DFT results

At the rVV10 level, V2ReS6 [Cm] shows a formation energy of -0.9 eV/atom. According to PET-OMAD-S (machine-learned potential), InAlNSb [Pmc21] has a formation energy of -0.2 eV/atom. At the PBEsol level, Cd2HgMg3Te6 [Cm, no. 8] shows a formation energy of -0.6 eV/atom. At the r2SCAN level, CdPd4Sb3Sr2 [P-4m2, no. 115] shows a formation energy of -0.8 eV/atom.